CsSrTeF in P4/nmm by vdW-DF3-opt2 → volume 30.8 Å³ per atom
Cu$_{2}$GeTe$_{3}$ in Cm, no. 8, $\mathrm{Zn_{Ge}}$, 1 in every 5 substituted by hybrid DFT (HSE06) (remark: doubtful: it includes the strain energy of another functional's geometry) → substitution energy -0.44 eV
ordered HgS$_{0.5}$Se$_{0.5}$ in I$\bar{4}$2d, no. 122, (110) slab, 10.6 Å thick by DFT (PBEsol) → calculated band gap 0.40 eV
MgFe3C in Pm-3m by PBEsol+DMFT → largest lasting moment of a d shell in the paramagnet 1.016 μB, largest instantaneous moment of a d shell 1.943 μB, mass enhancement of the quasiparticles 2.786
Cd$_{2}$Na$_{2}$Rb$_{2}$TeSe$_{3}$ in Pm, no. 6 by mTASK → hole mass (harmonic mean over directions) 0.810 m_e
In$_{6}$N$_{2}$P$_{3}$As in P3m1, no. 156, $\mathrm{Se_{P}}$ (site 1 of 3), 1 in every 9 substituted by r²SCAN+rVV10 → calculated gap between filled and empty levels 0.000 eV
V$_{2}$SrBa$_{2}$O$_{8}$ in R$\bar{3}$m, no. 166 by hybrid DFT (HSE06) → calculated band gap 5.45 eV
PdY$_{2}$Ge in Amm2, no. 38, (010) slab, 3.9 Å thick by DFT (PBEsol) → surface energy 1.37 J/m²
CdI2-type SiS$_{2}$ by r²SCAN+rVV10 → lattice constant a 3.281 Å, lattice constant c 5.893 Å
YTiNO2 in I212121 by hybrid DFT (HSE06) → calculated widest gap near the Fermi level 2.486 eV, calculated gap between filled and empty levels 2.486 eV
Ag$_{2}$Pt$_{3}$ in P1, no. 1, $\mathrm{Li_{Ag}}$ (site 3 of 4), 1 in every 12 substituted by MACE-MPA-0 (machine-learned potential) → substitution energy -1.27 eV
VMoS$_{2}$Se$_{2}$ in P$\bar{6}$m2, no. 187, neutral $\mathrm{Se_{S}}$, 24-atom supercell, referenced to the pure elements by hybrid DFT (HSE06) (remark: doubtful: it includes the strain energy of another functional's geometry) → formation energy 0.22 eV
TaFePb$_{2}$O$_{6}$ in I4/m, no. 87, (100) slab, 5.6 Å thick by DFT (PBEsol) (remark: not the ground state) → largest spin moment on one atom 3.598 μB
Pb3CdSn3Te7 in P1, neutral Pb vacancy (site 2 of 3), 28-atom cell, from the pure elements by DFT (PBEsol) → formation energy 1.27 eV
In$_{2}$Ni$_{4}$Ti$_{3}$ZrSb$_{2}$ in C2, no. 5 by HSEsol → calculated band gap 0.58 eV
AlB$_{4}$N$_{4}$As in I$\bar{4}$m2, no. 119, neutral $\mathrm{V_{As}}$, simulation box of 50 atoms by GFN1-xTB (tight binding) → calculated widest gap near the Fermi level 2.521 eV, calculated gap between filled and empty levels 0.000 eV
Ti3Cu4In in P4/mmm, neutral In vacancy, 32-atom cell, from the pure elements by DFT (PBEsol) → formation energy 2.29 eV
Mo$_{2}$Ti$_{2}$N$_{3}$ in I4/mmm, no. 139 by DFT (PBEsol) → density of states within about 0.4 eV of the Fermi level 0.408 states/eV per atom
GaRhSr$_{2}$ in R3m, no. 160, (11$\bar{2}$0) slab, 10.7 Å thick by hybrid DFT (HSE06) → work function 2.85 eV
Ti$_{3}$Si$_{5}$C$_{8}$ in Pm, no. 6, $\mathrm{N_{C}}$ (site 3 of 8), 1 in every 16 substituted by hybrid DFT (HSE06) → calculated widest gap near the Fermi level 1.509 eV, calculated gap between filled and empty levels 0.239 eV, net spin moment of the cell 1 μB, largest spin moment on one atom 0.135 μB
montroydite (HgO) in Pnma, no. 62, $\mathrm{Au_{Hg}}$, 1 in every 16 substituted by EV93 → net spin moment of the cell 0.999 μB, largest spin moment on one atom 0.420 μB
Pt$_{7}$Mg$_{3}$, (100) film, ~14 Å slab cut parallel to {110} of the cubic parent structure, with Zn occupying the outermost Mg sites by DFT (r2SCAN) → density of states within about 0.2 eV of the Fermi level 0.613 states/eV per atom
juangodoyite CuNa$_{2}$C$_{2}$O$_{6}$ in P2$_{1}$/c, no. 14, $\mathrm{Mn_{Na}}$, 1 in every 8 substituted by hybrid DFT (HSE06) (remark: doubtful: it includes the strain energy of another functional's geometry) → substitution energy 1.45 eV
Ag$_{2}$Au$_{4}$La in I4/mmm, no. 139 by SevenNet-0 (machine-learned potential) → bulk modulus 98 GPa